DFT results

α-SiO2 (cristobalite) (101) functionalized with 4.9 NH2 groups per nm², etch step (*O)2Si(OH)2 + H2O(g) + H2O(g) → (*O)Si(OH)3 + *OH + H2O(g) (H2O breaking the Si-O back bond, with a second H2O as the proton's relay; once the site has reacted with 1 H2O), simulation cell of 1.63 nm² by transition-state theory on HSE06-D3(BJ)//r2SCAN+rVV10 (remark: r2SCAN+rVV10 missed its lab check on barriers; a higher saddle may lie on the way; a lower path may exist; the products lie above the transition state; the surface is metastable, as it has a lower form) → log10 of the elementary-step rate constant in s⁻¹ from the adsorbed state at T = 25 °C -7.1, log10 of the elementary-step rate constant in s⁻¹ from the adsorbed state at T = 250 °C 0.4, log10 of the elementary-step rate constant in s⁻¹ from the adsorbed state at T = 600 °C 4.2